First-principles data

At the r2SCAN+rVV10 level, a neutral Cd monovacancy in Zn₃CdTe₄ [P4̄3m, No. 215] (Cd-rich) shows a formation energy before geometry optimization of 3.02 eV and a change in total magnetic moment of 0.0 μB.
At the r2SCAN level, a neutral Sn monovacancy in AuCu3-type lanthanum tristannide (Sn-rich) shows a formation energy before geometry optimization of 0.60 eV.
At the r2SCAN level, a neutral C monovacancy in MgB₂C₂ [Cmce, No. 64] (Wyckoff position 8f (0, 0.08, 0.77), in the C-rich limit) shows a formation energy before geometry optimization of 4.31 eV and a change in total magnetic moment of 0.0 μB.
At the r2SCAN level, a neutral N monovacancy in Co₂V₄N [Fd3̄m, No. 227] (N-rich) shows a formation energy before geometry optimization of 3.97 eV and a change in total magnetic moment of 3.4 μB.